Computed values

monoclinic IGZO (P2/m), tungsten substituting for indium next to an indium vacancy, Ga and Zn ordered in rows, charge -1, spin 1/2, on the In site with 6 O at a mean 2.19 Å and the In site with 6 O at a mean 2.19 Å, about C1 symmetry, nucleus: In with 6 O at 2.15 to 2.25 Å, 3.35 Å from the atom with the most spin
functional: DD-PBE0 on HSE06 geometries
remark: sensitive to the k-mesh; the isotropic part lacks core polarization
indium-115 isotropic HFC constant: 376 MHz
axial component of the ¹¹⁵In hyperfine tensor, (A∥ − a$_{iso}$)/2: 4.52 MHz

zinc blende indium(III) phosphide (F$\bar{4}$3m), indium antisite on the phosphorus site, charge -1, spin 1/2, about Cs symmetry, nucleus: In with 3 P at 2.56 to 2.61 Å and 1 In at 2.65 Å, 2.65 Å from the atom with the most spin, mean of 2 alike
functional: DFT-HSE06
remark: the isotropic part lacks core polarization
indium-115 isotropic HFC constant: 135 MHz
axial component of the ¹¹⁵In hyperfine tensor, (A∥ − a$_{iso}$)/2: 17.9 MHz

bixbyite indium sesquioxide, magnesium substituting for indium next to tin substituting for indium, charge +1, spin 1/2, on the In site with 6 O at a mean 2.18 Å and the In site with 6 O at a mean 2.19 Å, about C1 symmetry, nucleus: In with 6 O at 2.11 to 2.29 Å, 2.29 Å from the atom with the most spin
functional: r²SCAN on HSE06 geometries
remark: the isotropic part lacks core polarization
indium-115 isotropic HFC constant: -59.9 MHz
axial component of the ¹¹⁵In hyperfine tensor, (A∥ − a$_{iso}$)/2: -2.33 MHz

monoclinic hafnium dioxide (P2$_1$/c), indium substituting for hafnium next to a hydrogen interstitial, charge -1, spin 1/2, about C1 symmetry, nucleus: In with 7 O at 2.09 to 2.37 Å, part of the defect, 4.22 Å from the atom with the most spin
functional: DD-PBE0 on HSE06 geometries
remark: this charge is never the stable one; the isotropic part lacks core polarization
indium-115 isotropic HFC constant: 5.55 MHz
axial component of the ¹¹⁵In hyperfine tensor, (A∥ − a$_{iso}$)/2: 0.18 MHz

monoclinic ZrO2 (P21/c), In on Zr's site, charge 0, spin 1/2, about C1 symmetry, nucleus: In with 6 O at 2.10 to 2.36 Å, part of the defect, 2.5 Å from the atom with the most spin
functional: r²SCAN on HSE06 geometries
remark: a lower, rearranged state exists; the isotropic part lacks core polarization
indium-115 isotropic HFC constant: -122 MHz
axial component of the ¹¹⁵In hyperfine tensor, (A∥ − a$_{iso}$)/2: 2.07 MHz

wurtzite gallium(III) nitride (P6$_3$mc), beryllium substituting for gallium next to indium substituting for gallium, charge 0, spin 1/2, about C1 symmetry, nucleus: In with 4 N at 2.10 to 2.12 Å, part of the defect, 3.82 Å from the atom with the most spin
functional: DFT-HSE06
remark: the isotropic part lacks core polarization
indium-115 isotropic HFC constant: -3.32 MHz
axial component of the ¹¹⁵In hyperfine tensor, (A∥ − a$_{iso}$)/2: 0.33 MHz